r²SCAN gives CaMg2(PO4)2 in P-3 a distance to the next valence band of 0.00 eV.